Calculated properties

At the PBEsol level, In at the Σ3 (110) twist grain boundary in bcc Mo (one solute atom per 0.84 nm²) (remark: the same calculation in r2SCAN missed its lab check) shows a segregation energy from a substitutional site in bulk Mo (negative if bound) (most stable site) of -0.10 eV.